Simulation summary

| compound | space group | system | theory | remark | result |
|---|---|---|---|---|---|
| C4F12O5Sb2 | No. 15 | at 3 GPa | rVV10 | without LO-TO splitting | highest zone-center phonon frequency 1578 cm⁻¹ |
| CaGdSSe | No. 99 | - | r2SCAN+SOC | not the ground state | density of states within about 0.2 eV of the Fermi level 0.390 states/eV per atom; largest spin moment on one atom 6.772 μB; largest orbital moment on one atom, in size 0.049 μB |